Calculated properties

At the r2SCAN+rVV10 on r2SCAN geometries level, decohesion at a (110) layer of interstitial hydrogen atoms in InP (F-43m) (8.11 H nm⁻² = 2 H per 2D primitive cell, cell charge q = 0, layer spacing d = 2.09 Å at the cut, both sides (In + P)-terminated) (remark: not checked against measurements; the guests' form in the crystal is probably only metastable) shows a change in rigid work of separation per H atom relative to the pure crystal of -0.06 eV, an ideal cleavage strength (rigid separation, estimated at the opening where the r2SCAN stress peaks) of 14.6 GPa and a relative change in maximum cleavage stress with respect to the pristine crystal, estimated at the separation where the r²SCAN traction peaks of -3.3 %. According to PBEsol on rescaled r2SCAN geometries, decohesion at a (10-10) layer of interstitial hydrogen atoms in AlN (P63mc) (wurtzite, 1.62 H atoms/nm² (1 per 4 primitive surface cells), charge-neutral supercell, cleaved across an interlayer spacing of 1.79 Å, both faces terminated by Al and N) (remark: not checked against measurements) has a change in rigid work of separation per H atom relative to the pure crystal of -0.98 eV, an ideal cleavage strength (rigid separation, estimated at the opening where the r2SCAN stress peaks) of 40.8 GPa and a relative change in maximum cleavage stress with respect to the pristine crystal, estimated at the separation where the r²SCAN traction peaks of -3.1 %.